Sn3TeSe8 (R-3m), strained +0.75% in shear between [11-20] and [0001]; rVV10 (remark: without LO-TO splitting); maximum zone-center phonon frequency (no LO-TO splitting): 222 1/cm
Mg2BeHg3Te6 (P3m1); DFT (PBEsol) (remark: without LO-TO splitting); maximum zone-center phonon frequency (no LO-TO splitting): 456 1/cm
ScV5 (Cmmm); DFT (r2SCAN) (remark: without LO-TO splitting); maximum zone-center phonon frequency (no LO-TO splitting): 274 1/cm
InGa3P3Sb (P3m1), under biaxial strain of -0.8% in the (11-20) plane; DFT (r2SCAN) (remark: without LO-TO splitting); maximum zone-center phonon frequency (no LO-TO splitting): 372 1/cm
CuSn2GaO4 (C2/m), uniaxial strain ε = +3% along [001]; hybrid DFT (HSE06) (remark: without LO-TO splitting); maximum zone-center phonon frequency (no LO-TO splitting): 641 1/cm
Hf2NbIrO8 (Cmm2); DFT (r2SCAN) (remark: without LO-TO splitting); maximum zone-center phonon frequency (no LO-TO splitting): 798 1/cm
KI2 (C2/m); DFT (r2SCAN) (remark: without LO-TO splitting); maximum zone-center phonon frequency (no LO-TO splitting): 168 1/cm
MgLi2SnTe4 (I-4), at 3 GPa; PET-OMAD-S (machine-learned potential) (remark: without LO-TO splitting); maximum zone-center phonon frequency (no LO-TO splitting): 396 1/cm
TlInCl3 (R3); SevenNet-0 (machine-learned potential) (remark: without LO-TO splitting); maximum zone-center phonon frequency (no LO-TO splitting): 229 1/cm
InAl5P4As2 (P3m1), on the lattice of InAl5P4Sb2; DFT (r2SCAN) (remark: without LO-TO splitting); maximum zone-center phonon frequency (no LO-TO splitting): 430 1/cm
Ga4AlAs3Sb2 (R3m), +2.4% biaxial strain in the (10-10) plane; DFT (r2SCAN) (remark: without LO-TO splitting); maximum zone-center phonon frequency (no LO-TO splitting): 347 1/cm
BaSr2Mg2O5 (C2/m); DFT (r2SCAN) (remark: without LO-TO splitting); maximum zone-center phonon frequency (no LO-TO splitting): 494 1/cm